ordered AlP₀.₅As₀.₅ (C2/m), neutral phosphorus monovacancy, 32 atoms per supercell | DFT-LDA | electronic DOS in a window of about ±0.4 eV centered on the Fermi energy 0.167 states/eV per atom
2H-Se₂Ta, tin atom occupying a selenium lattice site, 1/16 substitution | rVV10 | electronic DOS in a window of about ±0.4 eV centered on the Fermi energy 0.658 states/eV per atom
NiRh₂Zn₄ (I4/mmm), gallium atom occupying a zinc lattice site, 1/16 substitution | DFT (PBEsol) | electronic DOS in a window of about ±0.4 eV centered on the Fermi energy 0.262 states/eV per atom
CrPt₇ (Fm3̄m), manganese atom occupying a chromium lattice site, 1/4 substitution | HSE03 | electronic DOS in a window of about ±0.4 eV centered on the Fermi energy 0.743 states/eV per atom | spin polarization P close to the Fermi level -10.98 % | total spin moment per cell 25.94 μB | highest spin magnetic moment among all atomic sites 4.452 μB